According to r²SCAN, trigonal SrPdSbO6 (P312, trigonal) has a net magnetic moment μ of 0.11 Bohr magnetons per atom.